{"formula": "ordered OsGe0.25Si0.75", "sg": "R3", "case": "biaxial ε∥ = +3%, (11-20) plane", "xc": "DFT-LDA", "theoretical bandgap energy [eV]": 0.19}
{"formula": "Ba3Sr3Mn2N6", "sg": "P-6", "xc": "PET-OMat-S (machine-learned potential)", "arithmetic mean of the Voigt and Reuss shear moduli [GPa]": 20.41, "aggregate Young's modulus Y (VRH) [GPa]": 51.19, "elastic tensor component C11 [GPa]": 48.77, "elastic tensor component C12 [GPa]": 10.09, "elastic tensor component C13 [GPa]": 38.51, "elastic tensor component C33 [GPa]": 101.9}
{"formula": "WSSe", "sg": "P3m1", "xc": "optB88-vdW", "remark": "doubtful: it includes the strain energy of another functional's geometry", "enthalpy of formation [eV per atom]": -0.76}
{"formula": "TiNb3O8", "sg": "Immm", "xc": "SCAN", "remark": "doubtful: it includes the strain energy of another functional's geometry", "enthalpy of formation [eV per atom]": -2.98}
{"formula": "InGa2PSb2", "sg": "Imm2", "case": "uniaxially strained by +2.4% along [100]", "xc": "SevenNet-0 (machine-learned potential)", "E(ε) − E(0) [meV per atom]": 2.298, "uniaxial stress (+ tensile, − compressive) [GPa]": 1.046}
{"formula": "GeSn3S5Se3", "sg": "Pm", "case": "biaxial ε∥ = -0.8%, (001) plane", "xc": "PBE0@PBE", "theoretical bandgap energy [eV]": 1.73}
{"formula": "ordered W0.5Mo0.5O2", "sg": "P21/c", "xc": "DFT (PBE)", "enthalpy of formation [eV per atom]": -1.89}
{"formula": "2H-Si0.5Ge0.5", "xc": "DFT (PBEsol)", "atomic volume [Å³ per atom]": 21.2}